| crystal | system | method | remark | 2D density of Hf(film)···Ta(electrode) close contacts [per nm²] | minimum d(Hf–Ta) across the interface (film Hf, electrode Ta) [Å] | average Hf(film)–Ta(electrode) contact distance [Å] |
|---|---|---|---|---|---|---|
| short-circuited capacitor of tetragonal P42/nmc Hf$_{0.5}$Zr$_{0.5}$O$_2$(100) with Ta-terminated TaN(111) electrodes | 8 cation planes thick, ordered alloy, clamped to the polar phase's lattice, pseudocubic indices, fourfold axis in the plane along the polar phase's long axis, rock-salt TaN strained to fit the film, abrupt single-domain model, at the wider of its two interfaces | r²SCAN+rVV10 | not checked against measurements; some inner layers became distorted; an electrode reconstructed | 12.6 | 2.88 | 3.37 |